At the WC+SOC level, Mg1 S2 Se1 Zn2 (space group P3m1, #156) (in the unit cell of CdZn2S2Se) shows a computed electronic band gap of 1.30 eV.
According to hybrid DFT (HSE06), Ba4Y3LuO10 (space group Cm) (-3% biaxial strain in the (010) plane, other dimensions held) has a computed electronic band gap of 4.13 eV.
According to hybrid DFT (HSE06), Cd1 Hg1 Se5 Zn3 (space group Imm2, #44) has a computed electronic band gap of 1.45 eV.
According to hybrid DFT (HSE06), Ce1 O4 Sn1 (space group P4/mmm, #123) has a computed electronic band gap of 2.07 eV.